Computed values

Pb$_{4}$SnSSe$_{4}$ (I4/m), (100)-oriented surface, 9.5 Å film
functional: LDA
remark: doubtful: it includes the strain energy of another functional's geometry
surface energy: 0.42 J m-2

La$_{2}$NiSn$_{4}$ (Amm2), (010)-oriented surface, 4.5 Å film
functional: PBEsol
work function: 3.26 eV

LaAs$_{2}$ (P2$_{1}$/c)
functional: BLYP
calculated VBM–CBM gap: 0.28 eV

Sr$_{2}$Pd$_{5}$Au$_{5}$ (Pmmm), Ca replacing Sr (next to 6 Au and 12 Pd), 1 in 4
functional: WC
density of states within about 0.4 eV of the Fermi energy: 0.470 states/eV per atom